Computed values

Compound	Case	Theory	Remark	Result
SnBi2Te4	two-dimensional crystal	HSE06@PBE	-	calculated smallest direct gap 1.157 eV
SnSSe	two-dimensional crystal	DFT-HSE06	doubtful	ionization energy 6.93 eV